First-principles data

compound	space group	method	remark	result
Pt2 S6 Si1	Pnnm	Boltzmann equation in r²SCAN+rVV10	without scattering by electrons; metallic, and in good metals electrons carry most of the heat; the lattice part leaves out scattering by electrons, so may be too high	anisotropy factor κ_lat(max)/κ_lat(min) at T = 300 K from the BTE with the r2SCAN meta-GGA 1.67; minimum principal component of κph(300 K) from the BTE at the r²SCAN level 3.31 W/(m·K); mean phonon thermal conductivity κph at 300 K calculated using r2SCAN with van der Waals corrections 4.1 W/(m·K)
Ge7 O16 Ti1	P-4	Boltzmann equation in r²SCAN	-	anisotropy factor κ_lat(max)/κ_lat(min) at T = 300 K from the BTE with the r2SCAN meta-GGA 2.15; lattice thermal conductivity along the least conductive direction at 300 K (r2SCAN) 3.40 W/(m·K); mean fractional phonon linewidth at T = 300 K from r²SCAN Boltzmann transport calculations 2.20 %; BTE-calculated mean phonon thermal conductivity κph at 300 K using the r²SCAN functional 5.98 W/(m·K)
Ag2 Au1 Ge2 P6 Si3	Cm	Boltzmann equation in r²SCAN	without scattering by electrons; metallic, and in good metals electrons carry most of the heat; the lattice part leaves out scattering by electrons, so may be too high	anisotropy factor κ_lat(max)/κ_lat(min) at T = 300 K from the BTE with the r2SCAN meta-GGA 1.94; minimum principal component of κph(300 K) from the BTE at the r²SCAN level 2.80 W/(m·K); BTE-calculated mean phonon thermal conductivity κph at 300 K using the r²SCAN functional 3.72 W/(m·K)
Cu2 Ge1 Mg1 Te4	I-42m	Boltzmann equation in r²SCAN+rVV10	-	anisotropy factor κ_lat(max)/κ_lat(min) at T = 300 K from the BTE with the r2SCAN meta-GGA 1.28; minimum principal component of κph(300 K) from the BTE at the r²SCAN level 5.22 W/(m·K); mode-averaged phonon linewidth normalized by frequency at 300 K in r2SCAN with van der Waals corrections 1.3 %; BTE-calculated mean phonon thermal conductivity κph at 300 K using the r²SCAN functional 6.19 W/(m·K)
Cr4 In1 Ni1 S8	F-43m	Boltzmann equation in r²SCAN	without scattering by spins	anisotropy factor κ_lat(max)/κ_lat(min) at T = 300 K from the BTE with the r2SCAN meta-GGA 1.00; minimum principal component of κph(300 K) from the BTE at the r²SCAN level 10.96 W/(m·K); r²SCAN-calculated mean κph at 300 K 11.0 W/(m·K)
As1 Au2 Sb1 Te2	P1	Boltzmann equation in r²SCAN+rVV10	without scattering by electrons; metallic, and in good metals electrons carry most of the heat; the lattice part leaves out scattering by electrons, so may be too high	anisotropy factor κ_lat(max)/κ_lat(min) at T = 300 K from the BTE with the r2SCAN meta-GGA 4.03; minimum principal component of κph(300 K) from the BTE at the r²SCAN level 1.23 W/(m·K); BTE-calculated mean phonon thermal conductivity κph at 300 K using the r²SCAN functional 3.08 W/(m·K)
CuVF6	P-1	Boltzmann equation in r²SCAN	without scattering by spins	anisotropy factor κ_lat(max)/κ_lat(min) at T = 300 K from the BTE with the r2SCAN meta-GGA 2.98; minimum principal component of κph(300 K) from the BTE at the r²SCAN level 2.04 W/(m·K); r²SCAN-calculated mean κph at 300 K 4.08 W/(m·K)
Ge1 P2 Se2 Zn3	Pm	Boltzmann equation in r²SCAN+rVV10	without scattering by electrons	anisotropy factor κ_lat(max)/κ_lat(min) at T = 300 K from the BTE with the r2SCAN meta-GGA 1.30; minimum principal component of κph(300 K) from the BTE at the r²SCAN level 11.89 W/(m·K); mean phonon thermal conductivity κph at 300 K calculated using r2SCAN with van der Waals corrections 13.6 W/(m·K)
B1 Ga7 N8	Cm	Boltzmann equation in r²SCAN	-	anisotropy factor κ_lat(max)/κ_lat(min) at T = 300 K from the BTE with the r2SCAN meta-GGA 1.15; minimum principal component of κph(300 K) from the BTE at the r²SCAN level 45.87 W/(m·K); mean fractional phonon linewidth at T = 300 K from r²SCAN Boltzmann transport calculations 0.52 %; BTE-calculated mean phonon thermal conductivity κph at 300 K using the r²SCAN functional 49.17 W/(m·K); direction-averaged κL (r2SCAN, 300 K, 20 nm grains) 8.1 W/(m·K)
ordered InAs0.5P0.5	P-4m2	Boltzmann equation in r²SCAN+rVV10	-	anisotropy factor κ_lat(max)/κ_lat(min) at T = 300 K from the BTE with the r2SCAN meta-GGA 1.07; minimum principal component of κph(300 K) from the BTE at the r²SCAN level 36.00 W/(m·K); mode-averaged phonon linewidth normalized by frequency at 300 K in r2SCAN with van der Waals corrections 0.8 %; BTE-calculated mean phonon thermal conductivity κph at 300 K using the r²SCAN functional 37.78 W/(m·K)
Ge1 Mn1 O4	P2/c	Boltzmann equation in r²SCAN	without scattering by spins	anisotropy factor κ_lat(max)/κ_lat(min) at T = 300 K from the BTE with the r2SCAN meta-GGA 1.16; minimum principal component of κph(300 K) from the BTE at the r²SCAN level 27.97 W/(m·K); BTE-calculated mean phonon thermal conductivity κph at 300 K using the r²SCAN functional 29.67 W/(m·K)
ordered MgSe0.5S0.5	P-4m2	Boltzmann equation in r²SCAN	-	anisotropy factor κ_lat(max)/κ_lat(min) at T = 300 K from the BTE with the r2SCAN meta-GGA 1.29; minimum principal component of κph(300 K) from the BTE at the r²SCAN level 17.15 W/(m·K); mean relative phonon linewidth at 300 K (r2SCAN) 0.7 %; BTE-calculated mean phonon thermal conductivity κph at 300 K using the r²SCAN functional 20.44 W/(m·K)